Calculated properties

As1 Au3 Ba2 Sn4 in P-4m2, No. 115, neutral arsenic on the tin site (As$_{Sn}$) (site 3 of 3), 30-atom cell, chemical potentials of the pure elements / hybrid DFT (HSE06) (remark: doubtful: it includes the strain energy of another functional's geometry) / defect formation energy: 0.24 eV